orthorhombic Zr$_3$NiIr$_2$Zn$_2$Al [No. 38]
functional: r²SCAN
interband imaginary permittivity ε″ at 0.5 eV: 117
interband imaginary permittivity ε″ at 0.75 eV: 47
interband imaginary permittivity ε″ at 1 eV: 35
interband imaginary permittivity ε″ at 1.25 eV: 22
interband imaginary permittivity ε″ at 1.5 eV: 23
interband imaginary permittivity ε″ at 2 eV: 25